DFT results

Formula  Symmetry  System  Theory  Result  experimental value
BiCuNi2O6  #62  -  r²SCAN+U+rVV10  mass per unit volume 7.39 g/cm³; decomposition energy ΔE_d (compound minus competing phases) 23 meV/atom  -
B6LiNb2  #191  -  DFT (r2SCAN)  mass per unit volume 5.32 g/cm³; decomposition energy ΔE_d (compound minus competing phases) -22 meV/atom; cohesive energy 6.38 eV per atom; N(E_F) 0.22 per eV per atom  -
C8Co2CuTi8  #67  -  PBEsol+DMFT at 600 K with a fixed double counting  magnetic-ion PDOS normalized to the total DOS at the poorer DMFT gap edge (0 when the gap is absent or determined by a wide band) 0.00 %  -
La2Fe3CoGe4  C222  -  linear response in PBEsol  electron-phonon coupling constant λ 0.19  -
As3NbNi2  #187  -  r²SCAN+rVV10  mass per unit volume 7.96 g/cm³; decomposition energy ΔE_d (compound minus competing phases) 8 meV/atom; cohesive energy 4.77 eV per atom; N(E_F) 0.30 per eV per atom  -
CFe2Mn3Si  #227  j: 0.68, double counting: fixed, bands: r2scan, kelvin: 600  r²SCAN+DMFT at 600 K with J = 0.68 eV and a fixed double counting, paramagnetic  DMFT gap in the paramagnetic phase 0.0 eV; largest long-lived local moment along one axis in paramagnetic DMFT 1.61 Bohr magnetons  -
hafnium nitride  #166  -  DFT (r2SCAN)  elastic shear modulus 177 GPa; tensile modulus 438 GPa  HfN (Fm-3m): shear modulus = 141 GPa (isotropic average), Young's modulus = 420 GPa (ceramic, 298 K, 5% porosity)
C2GaMn2Ti  #194  -  DFT (r2SCAN)  total magnetic moment per atom 0.00 μB per atom  -
AsSbTe3  #12  start: r²SCAN  GW (G0W0@r²SCAN)  theoretical E_g 0.77 eV  -
Co2FeRuS5  #82  -  r²SCAN+rVV10  average volume per atom 15.7 Å³/atom  -
AgGePd3  #139  -  DFT (r2SCAN)  theoretical E_g 0.00 eV  -
Ag3Sb3Sc2  #229  -  r²SCAN+rVV10  enthalpy of formation -0.39 eV per atom  -
Ba2Cu2Se3  C2/m  -  DFT (r2SCAN)  total magnetic moment per atom 0.00 μB per atom  -
CrMn3O6  #206  -  r²SCAN+U  incompressibility 192 GPa  -
F6In2Si  #225  -  r²SCAN+rVV10  total magnetic moment per atom 0.00 μB per atom  -
Fe4Ta2O9  C2  -  r²SCAN+U+rVV10  mass per unit volume 7.21 g/cm³; decomposition energy ΔE_d (compound minus competing phases) 3 meV/atom  -